Calculated properties

Compound	Space group	Method	Result
Pb<sub>2</sub>HfZrO<sub>6</sub>	R3	DFT-r2SCAN	average volume per atom 14.4 Å3/atom
TaSi<sub>15</sub>B<sub>8</sub>P<sub>8</sub>	C2	DFT-r2SCAN	formation energy from the elements -0.13 eV per atom